Calculations on GdCu2 (Imma) with r2SCAN yield an enthalpy of formation of -0.20 eV atom⁻¹.
Calculations on trigonal NaCr2O3 (P-3m1) with r2SCAN yield an enthalpy of formation of -2.03 eV atom⁻¹.
With r2SCAN+rVV10, we obtain for orthorhombic CsCu4Sb2 (Cmmm) an enthalpy of formation of -0.10 eV atom⁻¹.
Calculations on monoclinic CoMnO3(OH) (Pm) with r2SCAN+rVV10 yield an enthalpy of formation of -1.60 eV atom⁻¹.
With r2SCAN+rVV10, we obtain for tetragonal Rb9K28Cl37 (P-4m2) an enthalpy of formation of -2.24 eV atom⁻¹.
With r2SCAN, we obtain for orthorhombic yttrium hydride oxide (YHO) (Pnma) an enthalpy of formation of -2.50 eV atom⁻¹.
With r2SCAN, we obtain for monoclinic Li5FeN3 (Cc) an enthalpy of formation of -0.50 eV atom⁻¹.
With r2SCAN+rVV10, we obtain for triclinic Cd8Mn5I26 (P-1) an enthalpy of formation of -0.70 eV atom⁻¹.